Computed values

[DFT (r2SCAN)] CdZn3SeSTe2 [P3m1, #156], 1/1 SL: volume per atom = 26.1 A^3/atom
[PBE0@PBE] SnSSe, sheet, two layers, parallel, Se over Sn (remark: doubtful): VBM depth below vacuum = 7.26 eV
[DFT (PBEsol)] europium indium germanide (EuIn2Ge2) [P4mm, #99]: D_calc = 6.239 g/cm^3, mean NN distance = 2.838 Å, lattice constant a = 4.422 Å, unit-cell parameter c = 7.169 Å, average nearest-neighbor distance around Ge (CN = 5) = 2.897 Å
[PBE+D3(BJ)] InGaSe2, sheet, two layers, parallel, Se over a hollow: calculated band gap = 1.02 eV